Calculated properties

- Ir(111) surface with a 1/4 ML (2×2) oxygen overlayer in fcc hollow sites, surface Ir atom (bonded to 9 Ir, and to Cl of the adsorbate; 1.2 Å below the adsorbate-free surface's top heavy atom) beside intact adsorbed Cl2, θ = 0.98 nm⁻²: r²SCAN+rVV10 (remark: at best metastable, as a reacted form is lower) smallest bond length d(Ir–Ir) 2.72 Å, largest bonded Ir–Ir distance 2.74 Å, length of the Ir-Cl bond to the adsorbed species 2.29 Å